{"compound": "KN3", "space_group": "P4/mmm", "method": "r2SCAN", "low-frequency dielectric constant": 5.7, "observed": "KN3 (I4/mcm): static permittivity 6.9"}
{"compound": "beta-AgIO3", "method": "r2SCAN+D4", "low-frequency dielectric constant": 10.3}
{"compound": "ScAlO3 (scandium aluminum oxide)", "space_group": "R-3, rhombohedral", "method": "r2SCAN", "low-frequency dielectric constant": 14.9}
{"compound": "KZn4Sb3O12", "space_group": "R3", "method": "r2SCAN", "low-frequency dielectric constant": 9.7}
{"compound": "molybdomenite (PbSeO3)", "method": "HSE06", "low-frequency dielectric constant": 28.9}
{"compound": "B3 Hg1 Li1 O6", "space_group": "P2_1, monoclinic", "method": "HSE06", "low-frequency dielectric constant": 4.6}
{"compound": "Cs2HfS3 (cesium hafnium sulfide)", "space_group": "Cmcm, orthorhombic", "method": "r2SCAN+rVV10", "low-frequency dielectric constant": 8.8}
{"compound": "V2O5 (vanadium oxide)", "space_group": "P2_12_12_1, orthorhombic", "method": "r2SCAN", "low-frequency dielectric constant": 18.0, "observed": "V2O5 (Pmmn): static permittivity 13.84"}